First-principles data

| Formula | Theory | Shortest distance across [Å] | Interface dipole [eV] |
|---|---|---|---|
| ZnP2 (001) with a fcc Co (100) overlayer | r2SCAN+rVV10 | 2.23 | 0.31 |
| SbI3 (01-12) with a Ru2Si (100) overlayer | r2SCAN+rVV10 | 2.64 | -0.41 |
| Im-3m Cr(100) on Fd-3m ZnGa2O4(100) | r2SCAN+rVV10 | 1.94 | -1.53 |
| Si2N2O (110) with a Ti2AlC (0001) overlayer | r2SCAN+rVV10 | 2.06 | 0.76 |